{"compound": "tetragonal HgFeBr4", "space_group": "P-42c", "method": "r2SCAN+U+rVV10", "electron effective mass m_n* (density of states) [mₑ]": 0.35, "effective density of states in the conduction band at 300 K [per cm³]": 5.3e+18, "splitting between the lowest CB and the next like-spin CB [eV]": 0.87, "effective mass (holes) [mₑ]": 2.0, "density of states effective mass of holes [mₑ]": 2.6, "N_V (300 K) [per cm³]": 1.1e+20}
{"compound": "orthorhombic Tl5PS4Br2", "space_group": "Amm2", "method": "r2SCAN+rVV10", "electron effective mass m_n* (density of states) [mₑ]": 0.47, "effective density of states in the conduction band at 300 K [per cm³]": 8.1e+18, "energy separation to the next conduction band [eV]": 0.81, "effective mass (holes) [mₑ]": 0.63, "density of states effective mass of holes [mₑ]": 0.67, "N_V (300 K) [per cm³]": 1.4e+19}
{"compound": "tetragonal Rb2HgO2", "space_group": "I4/mmm", "method": "r²SCAN", "electron effective mass m_n* (density of states) [mₑ]": 3.0, "effective density of states in the conduction band at 300 K [per cm³]": 1.3e+20, "energy separation to the next conduction band [eV]": 1.65, "effective mass (holes) [mₑ]": 3.6, "density of states effective mass of holes [mₑ]": 7.0, "N_V (300 K) [per cm³]": 4.7e+20}
{"compound": "BaGeO2S", "space_group": "Cmcm", "method": "r²SCAN", "electron effective mass m_n* (density of states) [mₑ]": 0.52, "effective density of states in the conduction band at 300 K [per cm³]": 9.3e+18, "energy separation to the next conduction band [eV]": 1.01, "effective mass (holes) [mₑ]": 1.6, "density of states effective mass of holes [mₑ]": 1.6, "N_V (300 K) [per cm³]": 5e+19}
{"compound": "triclinic C6H4O4N2·2H2O", "space_group": "P-1", "method": "r2SCAN+rVV10", "electron effective mass m_n* (density of states) [mₑ]": 3.7, "effective density of states in the conduction band at 300 K [per cm³]": 1.8e+20, "energy separation to the next conduction band [eV]": 1.18, "effective mass (holes) [mₑ]": 7.0, "density of states effective mass of holes [mₑ]": 8.4, "N_V (300 K) [per cm³]": 6.1e+20}
{"compound": "orthorhombic Tb3InS6", "space_group": "Pnnm", "method": "r²SCAN", "electron effective mass m_n* (density of states) [mₑ]": 0.66, "effective density of states in the conduction band at 300 K [per cm³]": 1.3e+19, "energy separation to the next conduction band [eV]": 0.00, "effective mass (holes) [mₑ]": 1.4, "density of states effective mass of holes [mₑ]": 1.6, "N_V (300 K) [per cm³]": 5.2e+19}
{"compound": "monoclinic Ba2SrY2Cu2PtO10", "space_group": "C2/m", "method": "r²SCAN", "electron effective mass m_n* (density of states) [mₑ]": 19, "effective density of states in the conduction band at 300 K [per cm³]": 2e+21, "splitting between the lowest CB and the next like-spin CB [eV]": 0.92, "effective mass (holes) [mₑ]": 5.4, "density of states effective mass of holes [mₑ]": 5.3, "N_V (300 K) [per cm³]": 3.1e+20}
{"compound": "double perovskite Sr2InTaO6", "method": "r²SCAN", "electron effective mass m_n* (density of states) [mₑ]": 0.89, "effective density of states in the conduction band at 300 K [per cm³]": 2.1e+19, "energy separation to the next conduction band [eV]": 0.00, "effective mass (holes) [mₑ]": 3.1, "density of states effective mass of holes [mₑ]": 7.7, "N_V (300 K) [per cm³]": 5.3e+20}
{"compound": "trigonal SrIrTeO6", "space_group": "P312", "method": "r²SCAN", "electron effective mass m_n* (density of states) [mₑ]": 12, "effective density of states in the conduction band at 300 K [per cm³]": 9.8e+20, "splitting between the lowest CB and the next like-spin CB [eV]": 1.87, "effective mass (holes) [mₑ]": 4.3, "density of states effective mass of holes [mₑ]": 4.3, "N_V (300 K) [per cm³]": 2.2e+20}
{"compound": "triclinic RbZn2(SeO3)2(OH)", "space_group": "P-1", "method": "r²SCAN", "electron effective mass m_n* (density of states) [mₑ]": 4.7, "effective density of states in the conduction band at 300 K [per cm³]": 2.5e+20, "energy separation to the next conduction band [eV]": 0.03, "effective mass (holes) [mₑ]": 6.7, "density of states effective mass of holes [mₑ]": 7.0, "N_V (300 K) [per cm³]": 4.7e+20}
{"compound": "monoclinic selenium disulfide", "space_group": "C2", "method": "r2SCAN+rVV10", "electron effective mass m_n* (density of states) [mₑ]": 2.9, "effective density of states in the conduction band at 300 K [per cm³]": 1.2e+20, "energy separation to the next conduction band [eV]": 0.32, "effective mass (holes) [mₑ]": 0.87, "density of states effective mass of holes [mₑ]": 1.5, "N_V (300 K) [per cm³]": 4.5e+19}
{"compound": "monoclinic Sr4Ga(CN2)N3", "space_group": "P2_1/c", "method": "r²SCAN", "electron effective mass m_n* (density of states) [mₑ]": 0.69, "effective density of states in the conduction band at 300 K [per cm³]": 1.4e+19, "energy separation to the next conduction band [eV]": 0.09, "effective mass (holes) [mₑ]": 1.1, "density of states effective mass of holes [mₑ]": 2.2, "N_V (300 K) [per cm³]": 8.1e+19}
{"compound": "Na2YGaCl6", "space_group": "R3", "method": "r2SCAN+rVV10", "electron effective mass m_n* (density of states) [mₑ]": 8.1, "effective density of states in the conduction band at 300 K [per cm³]": 5.8e+20, "energy separation to the next conduction band [eV]": 0.04, "effective mass (holes) [mₑ]": 3.7, "density of states effective mass of holes [mₑ]": 3.7, "N_V (300 K) [per cm³]": 1.8e+20}
{"compound": "C8H24F6N2Tc", "space_group": "R-3", "method": "r2SCAN+rVV10", "electron effective mass m_n* (density of states) [mₑ]": 34, "effective density of states in the conduction band at 300 K [per cm³]": 5e+21, "splitting between the lowest CB and the next like-spin CB [eV]": 0.00, "spin splitting between the conduction band edges [eV]": 1.34, "density of states effective mass of holes [mₑ]": 32, "N_V (300 K) [per cm³]": 4.5e+21}
{"compound": "TlPuGe2Br8", "space_group": "P-1", "method": "r2SCAN+rVV10", "electron effective mass m_n* (density of states) [mₑ]": 12, "effective density of states in the conduction band at 300 K [per cm³]": 1.1e+21, "splitting between the lowest CB and the next like-spin CB [eV]": 0.00, "spin splitting between the conduction band edges [eV]": 1.34, "density of states effective mass of holes [mₑ]": 16, "N_V (300 K) [per cm³]": 1.7e+21}
{"compound": "orthorhombic TlYZnS3", "space_group": "Cmcm", "method": "r²SCAN", "electron effective mass m_n* (density of states) [mₑ]": 2.3, "effective density of states in the conduction band at 300 K [per cm³]": 9e+19, "energy separation to the next conduction band [eV]": 0.00, "effective mass (holes) [mₑ]": 0.96, "density of states effective mass of holes [mₑ]": 1.2, "N_V (300 K) [per cm³]": 3.2e+19}
{"compound": "monoclinic C10H14ClN5O4", "space_group": "P2_1/m", "method": "r2SCAN+rVV10", "electron effective mass m_n* (density of states) [mₑ]": 8.1, "effective density of states in the conduction band at 300 K [per cm³]": 5.8e+20, "energy separation to the next conduction band [eV]": 0.00, "effective mass (holes) [mₑ]": 18, "density of states effective mass of holes [mₑ]": 12, "N_V (300 K) [per cm³]": 1.1e+21}
{"compound": "monoclinic CsTlInCl3", "space_group": "C2/m", "method": "r2SCAN+rVV10", "electron effective mass m_n* (density of states) [mₑ]": 2.0, "effective density of states in the conduction band at 300 K [per cm³]": 7.2e+19, "energy separation to the next conduction band [eV]": 0.48, "effective mass (holes) [mₑ]": 1.0, "density of states effective mass of holes [mₑ]": 1.7, "N_V (300 K) [per cm³]": 5.8e+19}
{"compound": "Th(SeO3)2", "space_group": "P21/c", "method": "r²SCAN", "electron effective mass m_n* (density of states) [mₑ]": 6.9, "effective density of states in the conduction band at 300 K [per cm³]": 4.6e+20, "energy separation to the next conduction band [eV]": 0.00, "effective mass (holes) [mₑ]": 3.5, "density of states effective mass of holes [mₑ]": 4.0, "N_V (300 K) [per cm³]": 2e+20}
{"compound": "monoclinic (NO2)ClO4", "space_group": "C2/c", "method": "r2SCAN+rVV10", "electron effective mass m_n* (density of states) [mₑ]": 35, "effective density of states in the conduction band at 300 K [per cm³]": 5.2e+21, "energy separation to the next conduction band [eV]": 0.00, "effective mass (holes) [mₑ]": 15, "density of states effective mass of holes [mₑ]": 19, "N_V (300 K) [per cm³]": 2.1e+21}
{"compound": "orthorhombic EuB5O7F3", "space_group": "Cmc2_1", "method": "r²SCAN", "electron effective mass m_n* (density of states) [mₑ]": 0.40, "effective density of states in the conduction band at 300 K [per cm³]": 6.3e+18, "splitting between the lowest CB and the next like-spin CB [eV]": 0.81, "spin splitting between the conduction band edges [eV]": 0.13, "density of states effective mass of holes [mₑ]": 35, "N_V (300 K) [per cm³]": 5.2e+21}
{"compound": "monoclinic Ca2MnNbO6", "space_group": "P2_1/c", "method": "r2SCAN+U", "electron effective mass m_n* (density of states) [mₑ]": 0.66, "effective density of states in the conduction band at 300 K [per cm³]": 1.4e+19, "splitting between the lowest CB and the next like-spin CB [eV]": 0.34, "effective mass (holes) [mₑ]": 0.91, "density of states effective mass of holes [mₑ]": 2.7, "N_V (300 K) [per cm³]": 1.1e+20}
{"compound": "monoclinic TbTm3(PO4)4", "space_group": "Cm", "method": "r²SCAN", "electron effective mass m_n* (density of states) [mₑ]": 3.5, "effective density of states in the conduction band at 300 K [per cm³]": 1.6e+20, "energy separation to the next conduction band [eV]": 0.09, "effective mass (holes) [mₑ]": 3.1, "density of states effective mass of holes [mₑ]": 4.1, "N_V (300 K) [per cm³]": 2.1e+20}
{"compound": "rhombohedral AgUSe3", "space_group": "R-3", "method": "r2SCAN+rVV10", "electron effective mass m_n* (density of states) [mₑ]": 8.4, "effective density of states in the conduction band at 300 K [per cm³]": 6.1e+20, "splitting between the lowest CB and the next like-spin CB [eV]": 0.02, "effective mass (holes) [mₑ]": 1.7, "density of states effective mass of holes [mₑ]": 6.1, "N_V (300 K) [per cm³]": 3.8e+20}
{"compound": "monoclinic Na3AuIn3O8", "space_group": "C2/m", "method": "r²SCAN", "electron effective mass m_n* (density of states) [mₑ]": 1.3, "effective density of states in the conduction band at 300 K [per cm³]": 3.5e+19, "splitting between the lowest CB and the next like-spin CB [eV]": 0.73, "effective mass (holes) [mₑ]": 4.5, "density of states effective mass of holes [mₑ]": 7.9, "N_V (300 K) [per cm³]": 5.6e+20}
{"compound": "orthorhombic KCeMnTe3", "space_group": "Cmcm", "method": "r2SCAN+rVV10", "electron effective mass m_n* (density of states) [mₑ]": 19, "effective density of states in the conduction band at 300 K [per cm³]": 2.1e+21, "splitting between the lowest CB and the next like-spin CB [eV]": 0.00, "density of states effective mass of holes [mₑ]": 28, "N_V (300 K) [per cm³]": 3.7e+21, "spacing between the uppermost valence band and the next one of like spin [eV]": 0.00}
{"compound": "orthorhombic Na4AgCl5", "space_group": "Immm", "method": "r²SCAN", "electron effective mass m_n* (density of states) [mₑ]": 0.48, "effective density of states in the conduction band at 300 K [per cm³]": 8.3e+18, "energy separation to the next conduction band [eV]": 2.04, "effective mass (holes) [mₑ]": 1.6, "density of states effective mass of holes [mₑ]": 7.6, "N_V (300 K) [per cm³]": 5.3e+20}
{"compound": "monoclinic Cu2ZrTeS2", "space_group": "C2/m", "method": "r²SCAN", "electron effective mass m_n* (density of states) [mₑ]": 0.80, "effective density of states in the conduction band at 300 K [per cm³]": 1.8e+19, "energy separation to the next conduction band [eV]": 0.49, "effective mass (holes) [mₑ]": 0.60, "density of states effective mass of holes [mₑ]": 1.4, "N_V (300 K) [per cm³]": 4.1e+19}
{"compound": "rhombohedral K4TlY3O8", "space_group": "R-3m", "method": "r²SCAN", "electron effective mass m_n* (density of states) [mₑ]": 0.43, "effective density of states in the conduction band at 300 K [per cm³]": 7.1e+18, "energy separation to the next conduction band [eV]": 2.43, "effective mass (holes) [mₑ]": 2.1, "density of states effective mass of holes [mₑ]": 4.8, "N_V (300 K) [per cm³]": 2.7e+20}
{"compound": "hexagonal rubidium fluorosilicate", "space_group": "P6_3mc", "method": "r²SCAN", "electron effective mass m_n* (density of states) [mₑ]": 0.52, "effective density of states in the conduction band at 300 K [per cm³]": 9.4e+18, "energy separation to the next conduction band [eV]": 1.71, "effective mass (holes) [mₑ]": 41, "density of states effective mass of holes [mₑ]": 34, "N_V (300 K) [per cm³]": 5e+21}
{"compound": "Bi2Cu(SeO3)4", "space_group": "P21/c", "method": "r²SCAN", "electron effective mass m_n* (density of states) [mₑ]": 5.4, "effective density of states in the conduction band at 300 K [per cm³]": 3.2e+20, "splitting between the lowest CB and the next like-spin CB [eV]": 0.04, "spin splitting between the conduction band edges [eV]": 1.93, "effective mass (holes) [mₑ]": 6.7, "density of states effective mass of holes [mₑ]": 4.7}
{"compound": "orthorhombic sodium aurate", "space_group": "Cmcm", "method": "r²SCAN", "electron effective mass m_n* (density of states) [mₑ]": 1.7, "effective density of states in the conduction band at 300 K [per cm³]": 5.4e+19, "energy separation to the next conduction band [eV]": 0.00, "effective mass (holes) [mₑ]": 2.2, "density of states effective mass of holes [mₑ]": 2.6, "N_V (300 K) [per cm³]": 1.1e+20}